[HSE06+D3] thallium indium diselenide (TlInSe₂) in I4/mcm: formation energy per atom = -0.62 eV per atom